r2SCAN+rVV10 run on MgBeTe₂ [Pmn2₁] finished: rms displacement u_rms of Mg along [100] at T = 298 K = 0.131 angstrom, rms displacement u_rms of Mg along [010] at T = 298 K = 0.120 angstrom, rms vibrational amplitude of magnesium in the c direction at 298 K = 0.127 angstrom, rms displacement u_rms of Be along [100] at T = 298 K = 0.117 angstrom, rms displacement u_rms of Be along [010] at T = 298 K = 0.114 angstrom, rms vibrational amplitude of beryllium in the c direction at 298 K = 0.114 angstrom
HSE06 hybrid DFT run on SrMgSi [Pnma], H interstitial defect (Hᵢ) (remark: further charges may be stable) finished: (+1/-1) thermodynamic transition level above the valence band edge = 0.08 eV, (+1/-1) thermodynamic transition level below the conduction band edge = 0.27 eV
HSE06+SOC run on CaAl2Si2-type BaCd₂As₂ finished: 600 K thermoelectric power (TEP) without doping = -435 μV/K, 900 K thermoelectric power (TEP) without doping = -294 μV/K
HSE06 hybrid DFT run on Li₂MgPaS₄ [I4̄m2] finished: calculated direct gap E_g^dir = 1.71 eV
r2SCAN shifted to the HSE06 gap run on Li3IrH4 [Cmcm] finished: static refractive index n(0) = 3.70, 589 nm refractive index = 1.65
r2SCAN+SOC run on Ce(AsO4)F [Pnma], holes finished: (PF/τ)_max (900 K) = 14 ×10¹⁰ W/(m K² s)
r2SCAN meta-GGA run on YIrPO [P4/nmm] finished: principal EFG component V_zz at the Ir site = 3.90 ×10²¹ V/m², (V_xx − V_yy)/V_zz at the Ir site = 0.00, Ir quadrupolar coupling magnitude = 76.9 MHz, highest ν_NQR(Ir) = 38.4 MHz
r2SCAN meta-GGA run on InAlRuO₆ [P3̄1c] finished: magnon stiffness constant D = 266 meV Å², exchange stiffness A = 2.2 pJ/m
r2SCAN meta-GGA run on Zr₃AuZn₂ [P4/mmm], 197Au Mössbauer resonance finished: quadrupole splitting (QS) at the Au site = -1.72 mm/s, principal EFG component V_zz at the Au site = -16.2 ×10²¹ V/m², (V_xx − V_yy)/V_zz at the Au site = 0.00
HSE06+SOC run on As₂Te₂Se [R3̄m], mobile electrons finished: (PF/τ)_max (600 K) = 80 ×10¹⁰ W/(m K² s), (PF/τ)_max (900 K) = 140 ×10¹⁰ W/(m K² s)
r2SCAN meta-GGA run on BaIrSi₂ [R3̄m], 193Ir Mössbauer resonance finished: quadrupole splitting (QS) at the Ir site = 3.85 mm/s, principal EFG component V_zz at the Ir site = 25.0 ×10²¹ V/m², (V_xx − V_yy)/V_zz at the Ir site = 0.00
r2SCAN meta-GGA run on Pt₂GaSn [Pnma] finished: principal EFG component V_zz at the Pt site = -24.4 ×10²¹ V/m², (V_xx − V_yy)/V_zz at the Pt site = 0.22
r2SCAN meta-GGA run on BaSrAuGa [Amm2] finished: principal EFG component V_zz at the Au site = -29.5 ×10²¹ V/m², (V_xx − V_yy)/V_zz at the Au site = 0.67, Au quadrupolar coupling magnitude = 390 MHz, highest ν_NQR(Au) = 209 MHz
r2SCAN with HSE06 band edges run on Ruddlesden-Popper K₃Zn₂F₇, Ba-for-K substitution (Ba(K)), site 2a at 0 0 0, in the growth that favours it most (remark: further charges may be stable) finished: defect formation energy at mid-gap = -0.73 eV
r2SCAN+rVV10 with HSE06 band edges run on C₁₁H₁₆Cl₃N₅Pd [P1̄], O-for-Cl substitution (O(Cl)), site 2i at 0.05 0.89 0.79, in equilibrium with the phases into which the crystal would decompose finished: defect formation energy at mid-gap = 0.21 eV
r2SCAN+rVV10 run on K₂Dy₂NpSe₆ [C2/m] (remark: 4f levels left out) finished: DFT+SOC formation energy = -1.917 eV per atom